Computed values

GaB2N2P (space group I-4m2, No. 119), under biaxial strain of +1.2% in the (001) plane by r2SCAN meta-GGA (remark: doubtful) => CBM effective mass 0.48 m_0
cubic cadmium sulfide (space group F-43m, No. 216) by GLLB-SC => CBM effective mass 0.17 m_0; vs experiment: CdS (hexagonal, P63mc): electron mass 0.21 m_e